DFT (PBE) run on RhCuAl4 [No. 97], (1 0 0)-oriented surface, 6.0 Å film finished: avg. NN distance rNN = 2.483 Å, distance between the top and bottom atomic planes of the slab = 4.855 Å, shortest nearest-neighbor distance = 2.460 Å
DFT (PBEsol) run on TaMoCN [P-6m2], (11-20) surface, 10.8 Å film finished: avg. NN distance rNN = 2.044 Å, distance between the top and bottom atomic planes of the slab = 9.810 Å, shortest nearest-neighbor distance = 1.995 Å